Computed values

compound, symmetry, case, functional, remark, result, experiment
RuIrNiSi6, P3m1, -, PBEsol, -, density of states within about 0.2 eV of the Fermi level 0.378 states/eV per atom, -
Ru2PtNi, No. 65, using the Fe2PtNi cell parameters, r²SCAN, -, theoretical band gap 0.00 eV, -
Ti3Co3GeSi2, No. 189, P = 12 GPa, PBE, -, volume 12.5 Å³/atom, -
zinc-blende BP, No. 216, ε_biax = +1.5% in the (001) plane, GFN1-xTB (tight binding), -, lowest optical phonon at the zone centre (negative if imaginary) 764.2 cm⁻¹, -
La2RuTiO6, No. 225, -, LDA, -, energy of formation -3.13 eV/atom, -
Hf3V2N5, No. 166, +1% strain applied along the [0001] axis, MACE-MPA-0 (machine-learned potential), -, "energy relative to the unstrained cell 0.843 meV/atom; uniaxial stress, positive in tension 2.486 GPa", -
GeSc2Se2Te2, I-4m2, "+2.25% uniaxial strain along [100], other dimensions held", r²SCAN, -, "hole mass (harmonic mean over directions) 0.442 m_e; energy relative to the unstrained cell 4.923 meV/atom; uniaxial stress, positive in tension 2.606 GPa", -
NaFeAs, P4/nmm, "-3% biaxial strain in the (001) plane, other dimensions held", PBE, doubtful, density of states within about 0.2 eV of the Fermi level 0.591 states/eV per atom, -
TaVN2, No. 187, -, PBEsol, -, density 11.24 g/cm³; mean distance to the nearest neighbour 2.114 Å; lattice constant a 2.840 Å; lattice constant c 5.494 Å; mean distance from the V site to its 6 nearest neighbours 2.088 Å, -
Fe2Co2Ni, R3m, -, EAM (force field), -, elastic constant C44 41.82 GPa; Poisson's ratio (Hill average) 0.353; longitudinal speed of sound in a polycrystal 4.968 km/s; transverse speed of sound in a polycrystal 2.368 km/s; elastic Debye temperature 353.5 K, -
Sr2LaNbO6, No. 25, ε_biax = -1.5% in the (001) plane, PET-OMat-S (machine-learned potential), -, "energy relative to the unstrained cell 2.761 meV/atom; mean in-plane stress, positive in tension -1.648 GPa", -
ScTaGa2, No. 31, -, PBEsol, -, energy of formation -0.40 eV/atom, -
rock-salt AlAs, Fm-3m, -, r²SCAN, -, bulk modulus 91 GPa, "AlAs (zincblende, F-43m): bulk modulus 77 GPa"
Mo4FeSe8, No. 216, -, PBEsol, -, theoretical band gap 0.00 eV, -
Hf3Si2, P63/mmc, -, PBE, -, density 9.061 g/cm³; mean distance to the nearest neighbour 2.601 Å; lattice constant a 3.704 Å; lattice constant c 18.25 Å; mean distance from the Si site to its 6 nearest neighbours 2.621 Å, "Hf3Si2 (U3Si2 type, P4/mbm): density 10.92 g/cm³"
FeOCl, -, ultrathin sheet, PBEsol, not the ground state, energy of formation -0.96 eV/atom, -